First-principles data

HSE gives monoclinic In4BAs3Sb2 [Cm, No. 8] (+1% biaxial strain in the (001) plane) a computed band gap of 0.20 eV. r²SCAN predicts that orthorhombic Ga3AlN3P [Imm2, No. 44] (Cm order with 42% unlike pairs) has an energy relative to the R3m order of 25.85 meV/atom. GGA-PBEsol gives orthorhombic Cd2BiPS6 [Cmc21, No. 36] (remark: doubtful) a hole mass (harmonic mean over directions) of 0.884 m_e. HSE06+D3 predicts that trigonal Sn2PtS3Se3 [P3m1, No. 156] (-0.5% uniaxial strain along [1-100]) has a computed band gap of 0.99 eV. r2SCAN-L predicts that MoAl5 [P321] has a density of states within about 0.4 eV of the Fermi level of 0.231 states/eV per atom. HSE predicts that trigonal HfV2SiC4 [P3m1, No. 156] has a density of states within about 0.2 eV of the Fermi level of 0.208 states/eV per atom. WC gives cubic Rh7In [Fm-3m, No. 225] a volume of 14.3 Å³ per atom. HSEsol gives B20 PtAl a density of states within about 0.2 eV of the Fermi level of 0.149 states/eV per atom. r²SCAN gives orthorhombic YCu2BiO2Se2 [Cmm2, No. 35] (Cmm2 order) (remark: doubtful) a hole mass (harmonic mean over directions) of 1.138 m_e. HSE predicts that YPd2Al3 [P6/mmm] has a density of states within about 0.2 eV of the Fermi level of 0.368 states/eV per atom. SOGGA gives orthorhombic La2FeO4 [Fmmm, No. 69] a density of states within about 0.4 eV of the Fermi level of 0.345 states/eV per atom, a spin polarisation near the Fermi level of -50.66 % and a largest spin moment on one atom of 2.880 μB. MACE-MPA-0 (machine-learned potential) predicts that rhombohedral MgZnAl4Se8 [R3m, No. 160] has a bulk modulus of 65 GPa.